First-principles data

Ir2Au3 (Immm) by MACE-MPA-0 (machine-learned potential) → ΔEf 0.44 eV/atom
Mg3SbAs (P2/c, monoclinic), periodic 2/2 multilayer by DFT-PBEsol → ΔEf -0.48 eV/atom
CsVI3 (P63/mmc) by PBEsol0 → calculated band gap 3.99 eV
Al4P2AsSb (Cm, monoclinic) by PET-OMAD-S (machine-learned potential) → ΔEf -0.38 eV/atom
Li4Ag2BiSb (P-4m2, tetragonal), periodic 2/2 multilayer by DFT-r2SCAN → ΔEf -0.45 eV/atom
BiSbSe2Te, 2D sheet, bilayer, one layer rotated by 180°, Se directly above Te by HSEsol → calculated band gap 0.98 eV
Li2Mg2BiAs (P4mm, tetragonal), periodic 1/1 multilayer by PET-OMat-S (machine-learned potential) → arithmetic mean of the Voigt and Reuss shear moduli 24.09 GPa, VRH Young's modulus 60.55 GPa, highest Gamma-point phonon wavenumber of the calculated cell 367.1 cm-1
AlInGa2Sb4 (P3m1), 2 + 2 superlattice by DFT-PBEsol → volumetric mass density 5.273 g/cc, mean nearest-neighbor separation 2.677 angstrom, cell length a 4.391 angstrom, c-axis length 28.98 angstrom, mean interatomic distance between indium and its 4 nearest neighbouring atoms 2.773 angstrom, mean interatomic distance between aluminum and its 4 nearest neighbouring atoms 2.682 angstrom
KLaHf2O6 (Pmm2) by optB88-vdW → calculated band gap 3.46 eV
Ca3La3Pb2 (R-3m, rhombohedral), periodic 1/1 multilayer by AM05 (remark: doubtful: it includes the strain energy of another functional's geometry) → ΔEf -0.34 eV/atom
Hg2SeTe (P3m1) by DFT-PBE → cell length a 4.572 angstrom, c-axis length 7.488 angstrom, volumetric mass density 7.447 g/cc, mean nearest-neighbor separation 2.760 angstrom, mean interatomic distance between tellurium and its 4 nearest neighbouring atoms 2.852 angstrom
tetragonal BaNi2As2 (I4/mmm) by DFT-r2SCAN (remark: doubtful: it includes the strain energy of another functional's geometry) → ΔEf -0.73 eV/atom
Hg2Zn2TeSSe2 (R3m), 1 + 1 superlattice by DFT-HSE06 → calculated band gap 0.00 eV
RbLiSe (P4/nmm, tetragonal) by DFT-r2SCAN → ΔEf -1.40 eV/atom
In2AlGaAs2Bi2 (Pmm2, orthorhombic), periodic 1/1 multilayer by PET-MAD-S 1.6 (machine-learned potential) → mean atomic volume 30.1 Å3/atom
TaNbW2Ge2Si6 (Pm), 1 + 1 superlattice by PET-MAD-S 1.6 (machine-learned potential) → mean atomic volume 14.3 Å3/atom
PdNiGe2 (Pmc21) by DFT-PBE → density of states within about 0.4 eV of the Fermi energy 0.324 states/eV per atom
TaNbCN (Pmm2), 3 + 3 superlattice by DFT-PBE → mean atomic volume 11.2 Å3/atom
tin disulfide, 2D sheet, untwisted bilayer, S over a subsurface S site of the other layer by DFT (LDA) → EA 5.57 eV
InGaN2 (Cm, monoclinic) by DFT-r2SCAN → CBM effective mass 0.08 mₑ
MoWS2Te2 (P3m1, trigonal), periodic 1/1 multilayer by GW (G0W0@PBE) → calculated band gap 0.75 eV
HfSnGeSiO8 (P2), 2 + 2 superlattice by AM05 (remark: doubtful: it includes the strain energy of another functional's geometry) → ΔEf -2.27 eV/atom
Bi2SeTe2, sheet by r²SCAN+D3(BJ) (remark: doubtful) → EA 4.73 eV
Ba2F2BrCl (P4mm, tetragonal), periodic 1/1 multilayer by revPBE (remark: doubtful) → reciprocal of the direction-averaged inverse hole effective mass 1.665 mₑ
Hf2SiGeO8 (I-4, tetragonal) by DFT-r2SCAN (remark: doubtful: it includes the strain energy of another functional's geometry) → ΔEf -3.17 eV/atom
Y4AlGaN6 (P-3m1), 1 + 1 superlattice by PET-OMAD-S (machine-learned potential) → K0 177 GPa
MoSSe, 2D sheet, bilayer, one layer rotated by 180°, S directly above Se by PBE+D3(BJ) → interlayer binding energy of the bilayer 0.356 J m⁻²
TaTiB4 (P6/mmm, hexagonal), periodic 2/2 multilayer by DFT-PBEsol (remark: doubtful) → density of states within about 0.4 eV of the Fermi energy 0.213 states/eV per atom
CsSnIClBr (Pmmm, orthorhombic), periodic 3/3 multilayer by DFT-PBEsol → ΔEf -1.30 eV/atom
MnSnNP (P3m1, trigonal) by DFT-PBEsol → mean atomic volume 16.0 Å3/atom
ZrSnS2Se2 (P3m1) by PBE+D3(BJ) → calculated band gap 0.45 eV
molybdenum disulfide, 2D sheet, bilayer, parallel stacking, S above a hollow site by DFT (LDA) (remark: doubtful) → VBM depth below vacuum 5.42 eV